Calculated properties

Compound & Symmetry & System & Theory & Result \\
\hline
NiCo₂Ti₃Si₃ & Amm2 & [100] axis strained uniaxially by +1.5% & PBEsol & unit cell dimension a 3.723 angstrom; lattice parameter b 10.27 angstrom; lattice constant c 5.980 angstrom; density ρ 5.872 g/cc; average nearest-neighbor distance 2.391 angstrom; shortest bond length from Ti to its first coordination sphere 2.554 angstrom \\
Ni₂PtIrSi₄ & Pm & [001] axis strained uniaxially by -1% & r2SCAN & unit cell dimension a 5.294 angstrom; lattice parameter b 3.498 angstrom; lattice constant c 5.776 angstrom; density ρ 9.580 g/cc; average nearest-neighbor distance 2.345 angstrom; shortest bond length from Ir to its first coordination sphere 2.321 angstrom \\